Q: What does MACE-MPA-0 (machine-learned potential) give for RuNi₃GeSi₃ (space group R3, #146)?
A: The formation energy per atom is -0.44 eV atom⁻¹.

Task: estimate the DFT-PBE result for SnSi₅ (space group P3m1, #156).
Answer: formation energy per atom 0.11 eV atom⁻¹

Task: estimate the DFT (LDA) result for HgBi₂TiO₆ (space group P4mm, #99) (at 2 GPa).
Answer: calculated energy band gap 1.80 eV

Q: What does GW (G0W0@LDA) give for NaH (space group Fm3̄m, #225)?
A: The calculated energy band gap is 5.91 eV.